Calculations on Ba4SrAu2S7O (space group Cm, monoclinic) (+3% biaxial strain in the (100) plane) with DFT-PBEsol yield a volume per atom of 26.2 A^3/atom.

Calculations on PdAuAg (space group I4mm) with SevenNet-l3i5 (machine-learned potential) (remark: without LO-TO splitting) yield an ω_max(Γ) of 154 cm^-1.

Calculations on VNbMoP3 (space group R3) (-1.6% biaxial strain in the (0001) plane) with r2SCAN+D3(BJ)-ATM yield a DOS near E_F (about ±0.2 eV) of 0.486 states/eV per atom, an energy difference ΔE with respect to the unstrained lattice of 6.930 meV atom⁻¹ and an average in-plane stress (tensile positive) of -4.858 GPa.

With DFT-HSE06, we obtain for ordered ZnS0.5Se0.25Te0.25 (space group Pm, monoclinic) a calculated E_gap of 1.97 eV.

Calculations on ordered Hf0.25Zr0.5Ti0.25O2 (space group Pm, monoclinic) (+2% biaxial strain in the (001) plane) with DFT-r2SCAN (remark: without LO-TO splitting) yield an ω_max(Γ) of 960 cm^-1.

With TM, we obtain for Sr2Fe2OS2Cl2 (space group I4/mmm) (remark: doubtful: it includes the strain energy of another functional's geometry) a formation energy per atom of -1.54 eV per atom.

Calculations on ordered In0.25Al0.75P0.25Sb0.75 (space group R3m, rhombohedral) with DFT-HSE06 yield a calculated E_gap of 1.00 eV.

Calculations on Hf2N2S (space group P-3m1) (+2.25% uniaxial strain along [0001], other dimensions held) with DFT-r2SCAN yield an energy difference ΔE with respect to the unstrained lattice of 6.034 meV atom⁻¹ and a uniaxial normal stress (compression negative) of 6.226 GPa.

Calculations on Mg2HgSSe2 (space group P3m1, trigonal) with DFT-r2SCAN (remark: without LO-TO splitting) yield an ω_max(Γ) of 321 cm^-1.

With r2SCAN+D3(BJ)-ATM+SOC, we obtain for ordered Cd0.2Hg0.8Se0.4S0.2Te0.4 (space group Cm, monoclinic) (remark: doubtful: it includes the strain energy of another functional's geometry) a formation energy per atom of -0.30 eV per atom.

With PET-OMAD-S (machine-learned potential), we obtain for SrAgZn2Ga (space group Imm2, orthorhombic) a minimum optical phonon frequency ω_min at the Γ point (imaginary modes negative) of 52.55 cm^-1.

Calculations on ZrNb3C3 (space group R3m) (at 3 GPa) with DFT-HSE06 yield a calculated E_gap of 0.00 eV.

Calculations on Al2S3 (space group C2/m, monoclinic) with vdW-DF yield a calculated smallest direct gap of 2.230 eV. Experiment gives Al2S3 (α, P61) a band gap of 4.1 eV (300 K).

Calculations on Ti2NiSi (space group P4/mmm, tetragonal) with DFT-HSE06 yield a DOS near E_F (about ±0.2 eV) of 0.741 states/eV per atom and a mean Fermi speed of 3.482 10⁵ m/s.

Calculations on vacancy-ordered double perovskite Cs2PbCl6 (space group Fm-3m, cubic) with WC yield a calculated E_gap of 1.37 eV.

Calculations on Fe7Al2 (space group P-3m1, trigonal) (at 9 GPa) with DFT-r2SCAN yield a volume per atom of 11.4 A^3/atom.